DFT results

Formula; Space group; Case; Method; Remark; Result
tetragonal ordered Hg0.75Zn0.25Te(100) surface; I-42m, #121; d_slab = 9.6 Å; PBEsol; -; electron affinity 4.13 eV
orthorhombic HfSiC2; Pmc2_1, #26; neutral missing Si atom, pure-element reservoirs, 32-atom supercell; r2SCAN; -; formation energy 4.92 eV
hexagonal MgNi6As3P; P-6m2, #187; -; r2SCAN; -; volume 12.9 Å³/atom
La4Sn2O; P21/m; neutral La vacancy (14-fold site), 28-atom cell; BEEF-vdW; -; density of states within about 0.4 eV of the Fermi level 0.829 states/eV per atom
Ba2TiNbO6; Fm-3m; neutral Nb vacancy, 40-atom cell; MGGAC; -; density of states within about 0.4 eV of the Fermi level 0.210 states/eV per atom
tetragonal Ir3Rh(100) surface; I4/mmm, #139; d_slab = 3.8 Å; BEEF-vdW; -; density of states within about 0.2 eV of the Fermi level 2.001 states/eV per atom
Mn2FePt3Ni6; P4/mmm; Ge substituting for Ni (next to 4 Mn, 4 Ni and 4 Pt), 1 in 24; PBEsol; doubtful; net spin moment of the cell 56.19 μB
tetragonal WAgCu(100) surface; I4mm, #107; d_slab = 10.9 Å; HSE12; doubtful: it includes the strain energy of another functional's geometry; surface energy 1.85 J/m2
YRhPdIn; F-43m; Ir substituting for Rh, 1 in 8; HSE06; -; substitution energy 0.48 eV
tetragonal CaCuSn; P4/nmm, #129; -; HSE06; -; calculated band gap 0.00 eV
triclinic Sr3Pt4Ga7; P-1, #2; substitutional Fe impurity at the Pt site (5-fold site), 1 out of 8; PBEsol; -; substitution energy 2.47 eV
cubic SrSiO3; Pm-3m, #221; substitutional Cu impurity at the Si site, 1 out of 8; HSE06; doubtful: the moment doesn't fit the electron count, so bands are partly filled on this k-mesh; "calculated widest gap near the Fermi level 3.994 eV; calculated gap between filled and empty levels 0.000 eV; net spin moment of the cell 2.5 μB; largest spin moment on one atom 1.089 μB"